r²SCAN+rVV10 with HSE06 band edges gives I-42d CuBSe2(101) on I-42m Cu2WS4(001) a band offset VBM(CuBSe2) − VBM(Cu2WS4) of 1.32 eV and a band offset CBM(CuBSe2) − CBM(Cu2WS4) of 1.37 eV.